First-principles data

According to HSE06, hafnium-site yttrium neighboring hafnium-site lanthanum in hafnium silicate (HfSiO₄) (No. 141) (in its lowest form at each charge) (remark: the supercell may bias an open shell's anisotropy; not checked against measurements) has a P_min (q = +1, EF at VBM), lowest principal value of the elastic dipole tensor Pij (P > 0 for expansion) of 34.8 eV, an intermediate principal double-force moment of the defect (elastic dipole, positive = expansive), charge +1, Fermi level at the top of the valence band of 40.2 eV and an elastic dipole tensor, max. principal value (q = +1, EF at VBM, > 0 for expansion) of 47.0 eV.

At the LDA level, a bilayer of WSiGeN4 (N-Si-N-W-N-Ge-N from the bottom) on MoSi2N4 in AbBcBbA CbBaBbC stacking (sites lettered from the bottom, anions in capitals, strained to a common lattice) (remark: not checked against measurements) shows an energy relative to the AbBcBbA BaAcAaB stacking of 44.64 meV per unit cell, an interlayer gap Δz between the interfacial atomic planes of 3.188 Å, a ΔV (top vacuum − bottom vacuum) of -542.9 mV, a wavenumber of the rigid-layer shear mode of 5.9 cm-1 and a rigid-layer LBM frequency of 21.2 cm-1.

At the rev-vdW-DF2 level, an ordered monolayer of the thiol C12H10S (R-SH → RS* + ½ H2, R = biphenyl-4-yl) on bare Al(111) (3.63 molecules per nm², 1 per cell) (remark: not checked against measurements; a thicker slab binds a little more weakly) shows a reaction energy per molecule relative to the uncoated surface and gas-phase molecules (negative = favorable) of -1.85 eV and a SAM formation energy per area vs the unfunctionalized surface and gas-phase precursor (favorable when negative) of -6.7 eV/nm².

At the transition-state theory on RPBE//r2SCAN+rVV10 level, the etch step SF4(g) → F (on 3 Mo) + SF3 (near the surface, with no covalent bond to it) (SF4 breaking its S-F bond) on MoS₂ monolayer missing one top S in every 16 (1.40 nm² cell) (remark: not checked against measurements; the path was followed in a higher electronic state) shows a log₁₀[r(1 Torr, 25 °C)/s⁻¹] for reaction from the gas phase (r per free site) of -22.5, a log₁₀[r(1 Torr, 250 °C)/s⁻¹] for reaction from the gas phase (r per free site) of -12.0 and a log₁₀[r(1 Torr, 600 °C)/s⁻¹] for reaction from the gas phase (r per free site) of -6.2.

According to RPBE on r2SCAN geometries, one impact of a neutral 25 eV Ne atom on chlorine-terminated silicon (100) in the 2×1 reconstruction (one Cl at each end of every dimer) (incident along the normal, aimed at a point 0.1 Å from the highest Si atom, on a line that passes 0.75 Å from Cl 1.9 Å above the top and 0.10 Å from Si at the top, slab at 0 K, at the moment of the greatest force on the projectile) (remark: not checked against measurements; one trajectory, not a mean) has a potential energy V (zero for the slab at rest with the projectile far away) of 12.36 eV.

At the PBEsol level, the band of the bend of CH bonded to two C and Hf (the 6th highest in wavenumber of 6 such; 3 modes per cell) at the reacting site after the step O-H* + (O)2Hf(C5H5)(NMe2)* → (O)3Hf(C5H5)* + HNMe2 (earlier: HfCp(NMe2)3 binds at O-H and loses NMe2 as HNMe2, then the grafted group loses NMe2 as HNMe2 to another O-H) on a-SiO₂ (4.1 OH/nm²) (1.5 nm² cell) (remark: such values missed their lab check in r2SCAN+rVV10; one small patch, and a learned potential made the glass; the product may have lower forms) shows a mean harmonic wavenumber weighted by IR intensity of 807 cm-1.

According to HSE06 on r2SCAN geometries, an In atom (bonded to 6 O; 2.82 Å from the defect) at interstitial H (charge +1; as a hydroxyl; nearest metals In at 2.5 Å, In at 2.7 Å, In at 2.7 Å, In at 2.8 Å and In at 2.9 Å) in amorphous In-Ga oxide (In:Ga = 2:1) (remark: such values missed their lab check, which had only other elements; a learned potential made the glass) has a C_Q (e²qQ/h) of ¹¹⁵In of 214 MHz.

At the r2SCAN level, Hf at the coincidence interface of Ru(0001) with Ti-terminated TiN(111) (one solute atom per 1.01 nm², matched at 16:13 surface cells, rotated by 13.9°, TiN strained by 0.3% and 0.3%) (remark: not checked against measurements; an idealized interface, with no sites tried inside the TiN; the conductor would break within itself first) shows a surface segregation energy E_seg^surf relative to substitution in bulk Ru, solute on the Ru fracture surface (negative if bound) of -1.28 eV.

According to r2SCAN, TiSi2 (Cmcm) (C49 structure, axes a < c < b, in tension along [010], other stresses relaxed) (remark: this method missed its lab check) has an ideal tensile strength (ITS, first local maximum in true stress) of 22.0 GPa and a σ_ideal/E of 0.123.

At the HSEsol level, hydrogen at an interstitial site neighboring hafnium-site scandium in monoclinic hafnium oxide (No. 14) (in its lowest form at each charge) (remark: the pair may not be bound; not checked against measurements) shows a (0/2-) CTL above the VBM of 4.43 eV, a pressure derivative of the (0/-2) level position above the valence-band maximum of 25 meV/GPa and a ∂(E_CBM − ε(0/-2))/∂P of -14 meV/GPa.

At the PBE0-D3(BJ)//ωB97X-D3(BJ) level, the gas-phase dissociative ionization e⁻ + ScCp2(SiH3) → ScCp(SiH3)⁺ + Cp + 2 e⁻ (remark: not checked against measurements) shows a 0 K thermochemical limit for the reaction of 10.38 eV.

At the r2SCAN+rVV10//rev-vdW-DF2 level, Mo(PhEt)2 adsorbed on Mo(110) precovered with 0.6 PhEt per nm² (1.75 nm² cell, PhEt: ethylbenzene) (remark: the same calculation in rev-vdW-DF2 missed its lab check on clean surfaces) shows an E_ads − E_ads(clean surface), positive if weaker of 0.14 eV.

According to r2SCAN+rVV10, a single Co adatom on Ta(110) with Ru in a quarter of its top layer (remark: the added element's arrangement is assumed) has an energy change on exchange with a top-layer atom of 0.582 eV.

According to HSE06 on r2SCAN geometries, an In atom (neighbours O at 2.09, 2.14, 2.14 and 2.14 Å; nearest metal Ga at 3.13 Å; 1.73 Å from the defect) with the most spin in its sphere at an O vacancy with one H 3.7 Å away (charge 0; as H on metal; the missing O was bonded to 1 In and 2 Ga; the metals nearest to the vacant site are In at 1.7 Å, Ga at 1.8 Å, In at 2.7 Å, Ga at 2.8 Å and Ga at 3.2 Å) in amorphous multicomponent oxide with In, Ga and Zn cations in a mole ratio of 1:2:1 (remark: a learned potential made the glass; it may ionize in a larger cell; this form is never the stable one in HSE06) has a l = 0 component of the spin population in the atom's PAW augmentation sphere of 0.085 electrons, a p spin population ρp inside the atom's PAW sphere of 0.054 electrons and a d-orbital spin population in the atom's PAW sphere of 0.010 electrons.

According to r2SCAN on HSE06 geometries, gallium-site rhenium in monoclinic gallium oxide (charge +2, spin 1, on the Ga site with 6 O at a mean 2.00 Å, about C1 symmetry, nucleus: Ga with 6 O at 1.90 to 2.12 Å, 3.13 Å from the atom with the most spin) (remark: the isotropic part lacks core polarization; in a test radical the isotropic part was over 25% off the all-electron value) has an isotropic hf interaction constant a of ⁶⁹Ga of 82.1 MHz and an axial hyperfine coupling constant b of ⁶⁹Ga (with A∥ = a + 2b) of 2.29 MHz.

According to r2SCAN with HSE06 band edges, indium-site ruthenium in ordered In₀.₂₅Al₀.₇₅P (No. 215) (an ordered alloy) (remark: less sure for a partly filled d or f shell; a charge may not be stable; the host's gap may be too narrow) has a (1-/2-) CTL above the VBM of 2.26 eV and a (1-/2-) CTL below the CBM of 0.14 eV.

At the r2SCAN with HSE06 band edges level, aluminum-site sodium in ordered In₀.₅Al₀.₅P (No. 115) (in the growth that favours it most, with chemical potentials relative to the elements of -0.73 eV for Na and -1.21 eV for Al) (remark: not checked against measurements) shows an E_f(q = -2, EF = E_VBM) of 4.21 eV and a formation energy with the Fermi level at midgap of 1.95 eV.

At the r2SCAN on HSE06 geometries level, hydrogen at an interstitial site neighboring germanium-site tin in zinc-blende Si₀.₅Ge₀.₅ (No. 216) (an ordered alloy, charge 0, spin 1/2, about C3v symmetry, nucleus: Sn with 4 Si at 2.55 to 2.85 Å, part of the defect and with the most spin) (remark: this charge is never the stable one; sensitive to the k-mesh) shows a Voronoi atomic spin population ρ of 0.211 electrons.

According to HSE06, the N_O defect near the interface of SiO₂ with the polar faces of GaN (1.3 Å into the amorphous SiO2 from interface 1, the Ga face, (0001), of GaN against SiO2, at a site bonded to 1 Ga + 1 Si) (remark: one site in one model) has a total spin magnetisation in charge state +1 of 2 μB, a shortest bond distance from the N atom, to a neighbouring Si, charge state +1 of 1.819 Å, an IAO charge of the N atom, charge state +1 of -0.29 e and a largest local magnetic moment by Hirshfeld analysis, on N, charge state +1 of 1.59 μB.

At the ωB97M-V//ωB97X-D3(BJ) level, the prereaction complex for gas-phase formation of Al(CH₃O)₃ and HCl from Al(CH₃O)₂Cl and CH₃OH by protonolysis (singlet) (remark: not checked against measurements) shows a ΔH(298 K) relative to separated reactants of -111.0 kJ mol⁻¹.

At the PW6B95-D3(BJ)//ωB97X-D3(BJ) level, the product complex of the gas-phase protolysis Ir(EtCp)(CO)2 + N2H4 → Ir(NH2NH)(CO)2 + EtCpH (singlet; EtCpH: 1-ethylcyclopentadiene) (remark: not checked against measurements) shows a ΔH(298 K) relative to separated reactants of 56.5 kJ mol⁻¹.

According to optB88-vdW//rev-vdW-DF2, the reaction Ru(cymene)(tmm)* → Ru(CH2C(CH)CH2)(cymene)* + H* on Ru(0001) precovered with 7.5 O per nm² (1.59 nm² cell, cymene: p-cymene, tmm: trimethylenemethane) (remark: the same calculation in rev-vdW-DF2 missed its lab check on clean surfaces' barriers; the clean surface's value is doubtful) has a transition-state energy relative to that on the clean surface, both referenced to the gas phase of 0.05 eV.

At the harmonic transition-state theory on RPBE//rev-vdW-DF2 level, the dissociation of adsorbed AlH(CH₃)₂ into adsorbed Al(CH₃)₂ and H on Al/Ir-terminated IrAl(110) with 9.8 preadsorbed F atoms per nm² (1.02 nm² cell) (remark: the surface itself rearranges; an adsorbed state may be short-lived; the layer has a lower arrangement that the search missed; the saddle has no imaginary mode on a rigid slab; the layer rearranges into a higher form than its reference, and a lower one may exist; the search may have missed a lower arrangement of the layer; may include a further rebuilding of the surface) shows a log10 of the reverse rate coefficient in s⁻¹ per surface site at 300 °C, for unit coverages of the reacting species of 5.7.

According to r2SCAN with HSE06 band edges, interstitial Mn in Zn4SeS3 (P-43m) (an ordered alloy) (remark: a lower state may be missing; such peaks were too low in GaN) has an emission peak energy for radiative hole capture in charge state +1 of 1.05 eV.